Simulation summary

With r²SCAN, we obtain for the HfFePtAl(1 1 0) surface [F-43m] (4.4 Å film) a magnetization M of 0.37 Bohr magnetons per atom.
Calculations on the Ir2NiO6(0 0 1) surface [P42/mnm] (4.6 Å film) with r²SCAN (remark: doubtful) yield a magnetization M of 0.22 Bohr magnetons per atom.